Calculated properties

monoclinic Ba2Pd6Sb (C2/m), (310) surface plane
functional: r²SCAN
work function Φ: 3.16 eV

gallium-doped silicon grown at 1200 °C with a dopant concentration of 10^20.35 cm⁻³
functional: r2SCAN
decimal logarithm of the hole number density per cubic centimetre: 20.35
log10 of the solid solubility limit in atoms/cm³: 20.51
thermodynamic supersaturation: -0.0967 eV